DFT results

We ran BEEF-vdW on NbNi4Al5 (P4/mmm) and found that its mean density of states in a window of roughly ±0.2 eV centred on E_F is 0.383 states/eV per atom.
When RbScMnCl6 (P312, no. 149) is calculated with revPBE0, the mean atomic volume is 32.2 Å³ per atom.
When Al3PAs2 (Imm2, no. 44) (biaxial ε_∥ = +3%, (001) plane) is calculated with B3LYP, the theoretical E_g is 2.48 eV.
When Y2Pt3NiAl2 (P3m1, no. 156) is calculated with LDA, the ΔH_f is -1.05 eV atom⁻¹.
When IrSi2 (Cmce, no. 64) is calculated with r2SCAN, the mean density of states in a window of roughly ±0.4 eV centred on E_F is 0.211 states/eV per atom.
When MgPt6Ag (Fm-3m, no. 225) is calculated with PBEsol, the electrical resistivity at 300 K is 11.3 uOhm cm.
We ran HSE06 on YB2 (I4/mmm) (on the lattice of YC2) and found that its theoretical E_g is 0.00 eV. As measured, unstrained YB2 (phase not stated) has a band gap of 0 eV (metallic, no gap).
We ran r2SCAN on TiRh2Al3 (P4/mmm, no. 123) (biaxial ε_∥ = +0.75%, (001) plane) and found that its strain perpendicular to the (001) plane is -0.843 %.